Relaxed structures from a DFT study of SiHCl3 adsorbed on GaN(0001), with NH2 on three in four of the top Ga atoms and NH3 on the rest

They can include metastable forms and reference structures, such as a clean host or a free molecule. Learned potentials proposed many of the starting structures, and made any amorphous part.

A slab (Cl3Ga48H37N60Si), relaxed in r2SCAN+rVV10 with the first 57 atoms held:
149
Lattice="11.0056 0 0 -5.5028 9.5311 0 0 0 33" pbc="T T F"
H 1.828 0.011 5
H -0.904 1.588 5
H 1.828 3.165 5
H 7.331 3.188 5
H 4.598 4.766 5
H 7.33 6.342 5
H 1.827 6.365 5
H -0.904 7.942 5
H 1.828 9.52 5
N 7.339 0.003 6.02
N 4.586 1.588 5.954
N 10.085 1.588 6.02
N 1.836 3.18 6.02
N 7.339 3.174 6.02
N -0.917 4.766 5.954
N 4.582 4.766 6.02
N -3.667 6.357 6.02
N 1.836 6.351 6.02
N -0.921 7.942 6.02
N 4.586 7.943 5.954
N -3.667 9.528 6.02
Ga 3.708 0.068 6.603
Ga 0.917 1.588 6.64
Ga 6.341 1.589 6.604
Ga 3.708 3.109 6.603
Ga -1.795 3.245 6.604
Ga 0.839 4.766 6.603
Ga 6.42 4.766 6.64
Ga -1.795 6.286 6.603
Ga 3.708 6.422 6.603
Ga 0.917 7.943 6.64
Ga 6.342 7.943 6.603
Ga 3.708 9.463 6.604
N 3.668 0 8.56
N 9.171 0 8.56
N 0.917 1.589 8.56
N 6.42 1.589 8.56
N -1.834 3.177 8.56
N 3.668 3.177 8.56
N 0.917 4.766 8.56
N 6.42 4.766 8.56
N -1.834 6.354 8.56
N 3.668 6.354 8.56
N -4.586 7.943 8.56
N 0.917 7.943 8.56
Ga 1.834 0 9.198
Ga 7.337 0 9.198
Ga -0.917 1.589 9.198
Ga 4.586 1.589 9.198
Ga 1.834 3.177 9.198
Ga 7.337 3.177 9.198
Ga -0.917 4.766 9.198
Ga 4.586 4.766 9.198
Ga -3.668 6.354 9.198
Ga 1.834 6.354 9.198
Ga -0.917 7.943 9.198
Ga 4.586 7.943 9.198
N 1.836 0.003 11.144
N -0.913 1.586 11.137
N 4.587 1.587 11.146
N 1.83 3.172 11.136
N 7.337 3.183 11.138
N -0.919 4.766 11.146
N 4.592 4.765 11.136
N 1.832 6.361 11.136
N 7.333 6.354 11.144
N -0.915 7.94 11.144
N 4.587 7.944 11.146
N 1.829 9.528 11.138
Ga 9.164 0.004 11.783
Ga 0.916 1.588 11.803
Ga 6.427 1.593 11.783
Ga 3.665 3.182 11.776
Ga 9.171 3.169 11.782
Ga 0.923 4.767 11.776
Ga 6.421 4.766 11.804
Ga 3.666 6.349 11.777
Ga -1.84 6.356 11.791
Ga -4.582 7.946 11.791
Ga 0.917 7.944 11.804
Ga -1.833 9.526 11.79
N 9.155 0.005 13.724
N 0.917 1.587 13.741
N 6.432 1.599 13.724
N 3.663 3.185 13.713
N 9.175 3.161 13.724
N 0.926 4.769 13.713
N 6.422 4.766 13.743
N -1.846 6.349 13.744
N 3.665 6.345 13.715
N 0.915 7.944 13.743
N -4.584 7.954 13.745
N -1.824 9.524 13.744
Ga 4.591 1.602 14.285
Ga -0.909 4.754 14.285
Ga 4.571 7.941 14.286
Ga 1.845 0.016 14.401
Ga 7.322 0.003 14.401
Ga 10.094 1.575 14.401
Ga 1.832 3.181 14.389
Ga 7.346 3.188 14.4
Ga 4.585 4.762 14.393
Ga 1.837 6.356 14.393
Ga 7.32 6.356 14.404
Ga -0.911 7.926 14.404
N 7.18 0.071 16.317
N 1.982 0.166 16.303
N 10.104 1.413 16.315
N 4.64 1.699 16.275
N 1.734 3.202 16.301
N 7.478 3.274 16.314
N -0.853 4.661 16.277
N 4.617 4.669 16.306
N 1.902 6.429 16.306
N 7.12 6.396 16.306
N -0.848 7.728 16.305
N 4.464 7.936 16.277
H 4.686 2.704 16.537
H -0.004 4.12 16.536
H 3.572 7.472 16.538
H 5.479 1.186 16.592
H 1.836 2.224 16.584
H -1.718 4.19 16.589
H 5.41 5.251 16.586
H -0.782 5.612 16.648
H 1.001 6.824 16.587
H 5.252 7.399 16.648
H 4.489 8.92 16.594
H 8.043 0.444 16.705
H 3.784 1.286 16.653
H -0.063 1.852 16.685
H 9.354 1.975 16.709
H 7.372 2.34 16.703
H 2.559 3.643 16.696
H 6.669 3.769 16.68
H 3.819 5.16 16.698
H 1.876 5.491 16.696
H -3.656 7.293 16.716
H -1.743 7.486 16.713
H 1.652 8.653 16.679
H -2.86 9.039 16.697
H 1.109 0.07 16.81
H 7.617 5.68 16.823
H -0.477 8.52 16.818
Cl -4.45 8.147 19.436
Cl 4.068 0.003 19.46
Cl 1.356 1.924 19.534
Si 2.159 0.17 20.145
H 2.174 0.112 21.61

A slab (Cl3Ga48H37N60Si), relaxed in r2SCAN+rVV10 with the first 57 atoms held:
149
Lattice="11.0056 0 0 -5.5028 9.5311 0 0 0 33" pbc="T T F"
H 1.828 0.011 5
H -0.904 1.588 5
H 1.828 3.165 5
H 7.331 3.188 5
H 4.598 4.766 5
H 7.33 6.342 5
H 1.827 6.365 5
H -0.904 7.942 5
H 1.828 9.52 5
N 7.339 0.003 6.02
N 4.586 1.588 5.954
N 10.085 1.588 6.02
N 1.836 3.18 6.02
N 7.339 3.174 6.02
N -0.917 4.766 5.954
N 4.582 4.766 6.02
N -3.667 6.357 6.02
N 1.836 6.351 6.02
N -0.921 7.942 6.02
N 4.586 7.943 5.954
N -3.667 9.528 6.02
Ga 3.708 0.068 6.603
Ga 0.917 1.588 6.64
Ga 6.341 1.589 6.604
Ga 3.708 3.109 6.603
Ga -1.795 3.245 6.604
Ga 0.839 4.766 6.603
Ga 6.42 4.766 6.64
Ga -1.795 6.286 6.603
Ga 3.708 6.422 6.603
Ga 0.917 7.943 6.64
Ga 6.342 7.943 6.603
Ga 3.708 9.463 6.604
N 3.668 0 8.56
N 9.171 0 8.56
N 0.917 1.589 8.56
N 6.42 1.589 8.56
N -1.834 3.177 8.56
N 3.668 3.177 8.56
N 0.917 4.766 8.56
N 6.42 4.766 8.56
N -1.834 6.354 8.56
N 3.668 6.354 8.56
N -4.586 7.943 8.56
N 0.917 7.943 8.56
Ga 1.834 0 9.198
Ga 7.337 0 9.198
Ga -0.917 1.589 9.198
Ga 4.586 1.589 9.198
Ga 1.834 3.177 9.198
Ga 7.337 3.177 9.198
Ga -0.917 4.766 9.198
Ga 4.586 4.766 9.198
Ga -3.668 6.354 9.198
Ga 1.834 6.354 9.198
Ga -0.917 7.943 9.198
Ga 4.586 7.943 9.198
N 1.836 0.004 11.145
N -0.911 1.586 11.138
N 4.586 1.587 11.146
N 1.83 3.172 11.137
N 7.337 3.183 11.137
N -0.919 4.766 11.146
N 4.592 4.764 11.136
N 1.832 6.36 11.136
N 7.333 6.354 11.144
N -0.915 7.941 11.144
N 4.587 7.944 11.146
N 1.83 9.529 11.137
Ga 9.165 0.005 11.781
Ga 0.917 1.588 11.805
Ga 6.427 1.593 11.781
Ga 3.664 3.182 11.778
Ga 9.171 3.169 11.781
Ga 0.923 4.767 11.777
Ga 6.421 4.766 11.803
Ga 3.667 6.349 11.777
Ga -1.84 6.356 11.79
Ga -4.582 7.947 11.792
Ga 0.917 7.944 11.802
Ga -1.833 9.526 11.792
N 9.157 0.005 13.723
N 0.918 1.586 13.746
N 6.431 1.6 13.723
N 3.661 3.185 13.717
N 9.175 3.161 13.722
N 0.927 4.768 13.715
N 6.421 4.766 13.741
N -1.846 6.35 13.742
N 3.666 6.345 13.714
N 0.916 7.944 13.74
N -4.584 7.955 13.745
N -1.825 9.524 13.746
Ga 4.592 1.602 14.287
Ga -0.91 4.754 14.283
Ga 4.571 7.942 14.285
Ga 1.846 0.014 14.408
Ga 7.324 0.003 14.396
Ga 10.094 1.576 14.399
Ga 1.831 3.18 14.396
Ga 7.346 3.188 14.398
Ga 4.585 4.763 14.393
Ga 1.838 6.357 14.391
Ga 7.319 6.355 14.402
Ga -0.909 7.926 14.4
N 7.186 0.081 16.309
N 1.983 0.166 16.312
N 10.104 1.421 16.314
N 4.645 1.695 16.28
N 1.734 3.202 16.311
N 7.478 3.275 16.313
N -0.861 4.664 16.271
N 4.618 4.669 16.307
N 1.906 6.437 16.303
N 7.115 6.403 16.303
N -0.849 7.73 16.303
N 4.464 7.94 16.277
H 4.69 2.699 16.541
H -0.015 4.126 16.539
H 3.569 7.478 16.538
H 5.487 1.182 16.59
H 1.845 2.225 16.593
H -1.726 4.192 16.585
H 5.411 5.252 16.587
H -0.791 5.613 16.646
H 1.006 6.832 16.587
H 5.25 7.401 16.648
H 4.491 8.924 16.59
H 8.053 0.445 16.697
H 3.788 1.28 16.654
H -0.068 1.874 16.678
H 9.348 1.98 16.702
H 7.365 2.341 16.7
H 2.559 3.65 16.7
H 6.675 3.778 16.68
H 3.82 5.162 16.699
H 1.882 5.503 16.701
H -3.654 7.306 16.695
H -1.749 7.486 16.698
H 1.64 8.668 16.682
H -2.862 9.047 16.724
H 1.112 0.099 16.827
H 7.623 5.697 16.824
H -0.492 8.528 16.817
Cl 0.435 5.502 19.461
Cl -2.469 7.112 19.478
Cl 0.378 8.828 19.523
Si -0.547 7.135 20.154
H -0.567 7.109 21.62

A slab (Cl3Ga48H37N60Si), relaxed in r2SCAN+rVV10 with the first 57 atoms held:
149
Lattice="11.0056 0 0 -5.5028 9.5311 0 0 0 33" pbc="T T F"
H 1.828 0.011 5
H -0.904 1.588 5
H 1.828 3.165 5
H 7.331 3.188 5
H 4.598 4.766 5
H 7.33 6.342 5
H 1.827 6.365 5
H -0.904 7.942 5
H 1.828 9.52 5
N 7.339 0.003 6.02
N 4.586 1.588 5.954
N 10.085 1.588 6.02
N 1.836 3.18 6.02
N 7.339 3.174 6.02
N -0.917 4.766 5.954
N 4.582 4.766 6.02
N -3.667 6.357 6.02
N 1.836 6.351 6.02
N -0.921 7.942 6.02
N 4.586 7.943 5.954
N -3.667 9.528 6.02
Ga 3.708 0.068 6.603
Ga 0.917 1.588 6.64
Ga 6.341 1.589 6.604
Ga 3.708 3.109 6.603
Ga -1.795 3.245 6.604
Ga 0.839 4.766 6.603
Ga 6.42 4.766 6.64
Ga -1.795 6.286 6.603
Ga 3.708 6.422 6.603
Ga 0.917 7.943 6.64
Ga 6.342 7.943 6.603
Ga 3.708 9.463 6.604
N 3.668 0 8.56
N 9.171 0 8.56
N 0.917 1.589 8.56
N 6.42 1.589 8.56
N -1.834 3.177 8.56
N 3.668 3.177 8.56
N 0.917 4.766 8.56
N 6.42 4.766 8.56
N -1.834 6.354 8.56
N 3.668 6.354 8.56
N -4.586 7.943 8.56
N 0.917 7.943 8.56
Ga 1.834 0 9.198
Ga 7.337 0 9.198
Ga -0.917 1.589 9.198
Ga 4.586 1.589 9.198
Ga 1.834 3.177 9.198
Ga 7.337 3.177 9.198
Ga -0.917 4.766 9.198
Ga 4.586 4.766 9.198
Ga -3.668 6.354 9.198
Ga 1.834 6.354 9.198
Ga -0.917 7.943 9.198
Ga 4.586 7.943 9.198
N 1.835 0.003 11.144
N -0.913 1.586 11.137
N 4.587 1.587 11.146
N 1.83 3.173 11.136
N 7.337 3.184 11.138
N -0.92 4.767 11.146
N 4.593 4.766 11.136
N 1.832 6.361 11.136
N 7.334 6.354 11.144
N -0.915 7.94 11.144
N 4.587 7.944 11.146
N 1.829 9.528 11.138
Ga 9.164 0.005 11.782
Ga 0.916 1.589 11.801
Ga 6.428 1.593 11.782
Ga 3.665 3.183 11.775
Ga 9.171 3.169 11.783
Ga 0.923 4.768 11.776
Ga 6.421 4.766 11.805
Ga 3.666 6.349 11.777
Ga -1.84 6.356 11.793
Ga -4.582 7.946 11.791
Ga 0.916 7.944 11.804
Ga -1.832 9.526 11.789
N 9.156 0.005 13.724
N 0.916 1.589 13.739
N 6.433 1.6 13.723
N 3.663 3.186 13.713
N 9.175 3.162 13.724
N 0.926 4.769 13.714
N 6.422 4.768 13.745
N 3.664 6.345 13.715
N -1.846 6.351 13.747
N 0.915 7.945 13.744
N -4.585 7.954 13.745
N -1.823 9.525 13.742
Ga 4.592 1.603 14.283
Ga -0.909 4.754 14.286
Ga 4.57 7.941 14.287
Ga 1.845 0.017 14.394
Ga 7.323 0.003 14.4
Ga 10.094 1.575 14.399
Ga 1.832 3.182 14.388
Ga 7.346 3.189 14.4
Ga 4.585 4.763 14.393
Ga 1.837 6.356 14.393
Ga 7.32 6.358 14.409
Ga -0.91 7.928 14.407
N 7.182 0.075 16.314
N 1.968 0.163 16.3
N 10.11 1.414 16.314
N 4.651 1.695 16.272
N 1.739 3.185 16.302
N 7.48 3.275 16.314
N -0.854 4.661 16.278
N 4.614 4.664 16.306
N 1.9 6.427 16.306
N 7.118 6.393 16.311
N -0.853 7.732 16.309
N 4.456 7.93 16.277
H 4.691 2.7 16.535
H -0.009 4.117 16.541
H 3.561 7.466 16.534
H 5.495 1.186 16.584
H 1.854 2.2 16.56
H -1.721 4.191 16.589
H 5.407 5.244 16.591
H 1.001 6.824 16.589
H 4.481 8.911 16.6
H 8.046 0.442 16.707
H 3.803 1.277 16.66
H -0.057 1.863 16.673
H 9.358 1.974 16.709
H 7.381 2.341 16.704
H 2.566 3.628 16.695
H 6.67 3.767 16.682
H 3.816 5.154 16.699
H 1.875 5.49 16.698
H -0.781 5.61 16.653
H -3.665 7.283 16.738
H 5.24 7.391 16.652
H -1.746 7.477 16.711
H 1.641 8.659 16.683
H -2.873 9.03 16.685
H 1.083 0.028 16.776
H 7.606 5.668 16.826
H -0.493 8.523 16.831
H 1.456 1.823 18.85
Cl 3.81 0.249 19.444
Cl -4.8 8.619 19.414
Si 1.854 0.737 19.748
Cl 1.617 1.323 21.677

A slab (Cl3Ga48H37N60Si), relaxed in r2SCAN+rVV10 with the first 57 atoms held:
149
Lattice="11.0056 0 0 -5.5028 9.5311 0 0 0 33" pbc="T T F"
H 1.828 0.011 5
H -0.904 1.588 5
H 1.828 3.165 5
H 7.331 3.188 5
H 4.598 4.766 5
H 7.33 6.342 5
H 1.827 6.365 5
H -0.904 7.942 5
H 1.828 9.52 5
N 7.339 0.003 6.02
N 4.586 1.588 5.954
N 10.085 1.588 6.02
N 1.836 3.18 6.02
N 7.339 3.174 6.02
N -0.917 4.766 5.954
N 4.582 4.766 6.02
N -3.667 6.357 6.02
N 1.836 6.351 6.02
N -0.921 7.942 6.02
N 4.586 7.943 5.954
N -3.667 9.528 6.02
Ga 3.708 0.068 6.603
Ga 0.917 1.588 6.64
Ga 6.341 1.589 6.604
Ga 3.708 3.109 6.603
Ga -1.795 3.245 6.604
Ga 0.839 4.766 6.603
Ga 6.42 4.766 6.64
Ga -1.795 6.286 6.603
Ga 3.708 6.422 6.603
Ga 0.917 7.943 6.64
Ga 6.342 7.943 6.603
Ga 3.708 9.463 6.604
N 3.668 0 8.56
N 9.171 0 8.56
N 0.917 1.589 8.56
N 6.42 1.589 8.56
N -1.834 3.177 8.56
N 3.668 3.177 8.56
N 0.917 4.766 8.56
N 6.42 4.766 8.56
N -1.834 6.354 8.56
N 3.668 6.354 8.56
N -4.586 7.943 8.56
N 0.917 7.943 8.56
Ga 1.834 0 9.198
Ga 7.337 0 9.198
Ga -0.917 1.589 9.198
Ga 4.586 1.589 9.198
Ga 1.834 3.177 9.198
Ga 7.337 3.177 9.198
Ga -0.917 4.766 9.198
Ga 4.586 4.766 9.198
Ga -3.668 6.354 9.198
Ga 1.834 6.354 9.198
Ga -0.917 7.943 9.198
Ga 4.586 7.943 9.198
N 1.835 0.003 11.144
N -0.913 1.586 11.137
N 4.587 1.587 11.146
N 1.83 3.173 11.136
N 7.337 3.183 11.138
N -0.92 4.766 11.146
N 4.593 4.765 11.136
N 1.832 6.361 11.136
N 7.334 6.354 11.144
N -0.915 7.939 11.144
N 4.587 7.944 11.146
N 1.829 9.528 11.137
Ga 9.164 0.004 11.782
Ga 0.916 1.589 11.801
Ga 6.428 1.593 11.782
Ga 3.665 3.182 11.776
Ga 9.171 3.169 11.782
Ga 0.923 4.767 11.776
Ga 6.421 4.766 11.805
Ga 3.666 6.349 11.777
Ga -1.84 6.356 11.792
Ga -4.582 7.946 11.791
Ga 0.916 7.944 11.804
Ga -1.832 9.526 11.789
N 9.156 0.005 13.724
N 0.916 1.588 13.739
N 6.433 1.6 13.723
N 3.663 3.185 13.713
N 9.175 3.161 13.724
N 0.926 4.768 13.714
N 6.422 4.768 13.745
N -1.846 6.35 13.746
N 3.665 6.345 13.715
N 0.915 7.944 13.743
N -4.584 7.954 13.745
N -1.823 9.524 13.742
Ga 4.592 1.602 14.284
Ga -0.909 4.754 14.286
Ga 4.57 7.941 14.287
Ga 1.846 0.017 14.395
Ga 7.323 0.002 14.401
Ga 10.094 1.575 14.399
Ga 1.832 3.181 14.388
Ga 7.346 3.188 14.4
Ga 4.585 4.762 14.393
Ga 1.837 6.355 14.393
Ga 7.32 6.357 14.41
Ga -0.91 7.926 14.405
N 7.181 0.074 16.314
N 1.97 0.159 16.302
N 10.107 1.411 16.314
N 4.647 1.693 16.275
N 1.738 3.185 16.303
N 7.478 3.274 16.314
N -0.855 4.658 16.278
N 4.613 4.664 16.306
N 1.9 6.426 16.305
N 7.118 6.393 16.312
N -0.85 7.73 16.306
N 4.456 7.932 16.277
H 4.687 2.697 16.538
H -0.012 4.114 16.541
H 3.562 7.468 16.535
H 5.491 1.184 16.588
H 1.85 2.2 16.56
H -1.723 4.189 16.588
H 5.407 5.244 16.591
H 1 6.823 16.588
H 4.48 8.914 16.598
H 8.044 0.44 16.708
H 3.798 1.273 16.658
H -0.059 1.853 16.678
H 9.357 1.972 16.71
H 7.382 2.34 16.704
H 2.564 3.626 16.697
H 6.667 3.764 16.683
H 3.815 5.157 16.698
H 1.875 5.489 16.698
H -0.781 5.607 16.653
H -3.663 7.283 16.74
H 5.241 7.394 16.654
H -1.743 7.473 16.709
H 1.638 8.659 16.682
H -2.87 9.025 16.682
H 1.087 0.022 16.781
H 7.605 5.668 16.827
H -0.492 8.522 16.827
H 1.684 1.876 18.858
Cl 3.827 0.015 19.425
Cl -4.905 8.788 19.429
Si 1.952 0.745 19.752
Cl 1.815 1.353 21.683
